Lattice constant a, by material and method

Sc2MnIr5B2 (P4/mbm). Calculations give 9.39 Å with DFT (PBE). In the lab it is 9.405 Å (Ti3Co5B2 type, 298 K).

Ta6Ni16Si7 (Fm-3m). Calculations give 11.12 Å with DFT (PBEsol) and 11.23 Å with DFT (PBE). Measurements give 11.22 Å (G phase, Mg6Mn23 type) and 11.215 Å (Th6Mn23 type (G phase)).

CoSbS (P213). Calculations give 5.844 Å with DFT (PBE), 5.754 Å with DFT (PBEsol) and 5.827 Å with r2SCAN meta-GGA. Measurements give 5.844 Å (ullmannite type, 298 K, high-pressure modification).

cubic double perovskite ScPb2SbO6. Calculations give 8.091 Å with DFT (PBEsol) and 8.185 Å with DFT (PBE). Experiment gives 8.105 Å (double perovskite).